CsGaSb2 (P42/mnm) was studied in the study of doping limits (r2SCAN+rVV10, against HSE06's band edges), where its p-type pinning level E$_{pin}$ − E$_{VBM}$ equals -0.29 eV.

A neutral V$_\text{Ag}$ center in TlAg$_{2}$Cu$_{2}$Na$_{7}$As$_{4}$ (Cm) was studied in r2SCAN+rVV10, where its ΔM$_{tot}$ per vacancy equals 0.00 Bohr magnetons.

Within r2SCAN meta-GGA, CsSc4SiO2Te2 (P4/mmm) is found to have a volume of 23.4 A^3/atom.

a (11$\bar{2}$)-oriented MgLaSrSbO$_{6}$ surface (Pc) was studied in r2SCAN meta-GGA, where its surface energy equals 1.42 J m-2.

Mo$_{2}$HgCaO$_{8}$ (I$\bar{4}$) was studied in G0W0 with the Bethe-Salpeter equation (from r2SCAN), where its G0W0-BSE energy of the first direct exciton equals 3.25 eV and its computed exciton binding energy included in the optical gap equals 0.43 eV.

Within r2SCAN meta-GGA, Pt$_{3}$Ni$_{5}$ (Immm) is found to have a net magnetization of 0.67 μB/atom.

Within r2SCAN+rVV10, Ba3SiO (Cmcm) is found to have a ρ of 4.73 g/cm3, an energy above the convex hull of competing phases of 101 meV atom⁻¹ and a cohesive energy E$_{c}$ of 4.21 eV/atom.

Ag2Cd2P3S9 (C2/m) was studied in HSE06 hybrid DFT, where its net magnetization equals 0.00 μB/atom.

ordered Ga$_{1.5}$Al$_{0.5}$O$_{3}$ (R$\bar{3}$) was studied in r2SCAN meta-GGA, where its STH level depth equals 2.06 eV and its self-trapping energy E$_{ST}$ of a hole equals 0.72 eV.

Within DFT (PBEsol), a (001)-oriented MoSi2-type Ni$_{2}$Ta surface (spin polarization neglected) is found to have a surface energy of 2.77 J m-2.

Al$_{5}$As$_{3}$S$_{3}$ (Pc) was studied in r2SCAN+rVV10, where its ρ equals 3.05 g/cm3, its energy above the convex hull of competing phases equals 28 meV atom⁻¹ and its cohesive energy E$_{c}$ equals 4.25 eV/atom.

SnY$_{4}$Na$_{2}$Se$_{2}$S$_{6}$ (C2/m) was studied in r2SCAN meta-GGA, where its bulk modulus K equals 49 GPa.

Within r2SCAN meta-GGA, TaInSr$_{2}$O$_{6}$ (P2$_{1}$/c) is found to have a formation energy from the elements of -2.98 eV/atom.

a (11$\bar{2}$0)-oriented BeZn$_{3}$Te$_{4}$ surface (P3m1) was studied in r2SCAN+rVV10, where its surface energy equals 0.39 J m-2.

Within HSE06 hybrid DFT, Cu4Mg3WO8 (R-3m) is found to have a computed band-gap energy of 1.76 eV.

Within HSE06 hybrid DFT, Ag$_{3}$SbO$_{4}$ (P4$_{1}$22) is found to have a computed smallest valence-to-conduction band separation at the same k-point of 1.46 eV.